Calculated properties

[r²SCAN] orthorhombic Cs2Zn3PbSb4 (No. 21): formation energy = -0.29 eV per atom
[r²SCAN] Ag2FeGeSe4 (Pmn21): total magnetic moment per atom = 0.00 μ_B/atom